DFT results

DFT (PBEsol) run on Cu3In7 (Im-3m), neutral Cu-on-In antisite (4-fold site), 40-atom cell finished: density of states within about 0.4 eV of the Fermi level = 0.381 states/eV per atom
DFT (PBEsol) run on Ti5Co4Pd (P4/mmm, no. 123) finished: lattice constant a = 2.904 Å, lattice constant c = 15.65 Å